Calculated properties

1. Cu2O [Pn-3m], Ge substituting for Cu, 6.25% Ge: HSE12 calculated energy of the lowest unoccupied state relative to the highest occupied state 0.000 eV
2. Cu2Ni8Co2WMo3 [I4/mmm, #139]: PET-OMat-S (machine-learned potential) ΔHf 0.17 eV/atom
3. VTa2O6 [P42/mnm, #136], oxygen-site phosphorus (P_O) (site 2 of 2), on 1 of 24 sublattice sites: hybrid DFT (HSE06) (remark: not the ground state; doubtful) calculated maximum gap around the Fermi energy 1.434 eV
4. Nb4Ti2CN5 [P1, #1]: hybrid DFT (HSE06) density of states within about 0.4 eV of the Fermi energy 0.341 states/eV per atom